Crystal & Space group & Case & Theory & Mean atomic volume [Å3/atom] \\
\hline
CoNi$_9$Pd$_2$ & I4/mmm, No. 139 & I4/mmm ordering, 67% unlike pairs & PBEsol & 11.2 \\